compound & symmetry & theory & net magnetic moment μ [μ_B/atom] \\
\hline
VMoSeTe3 & P3m1 & r2SCAN & 0.16 \\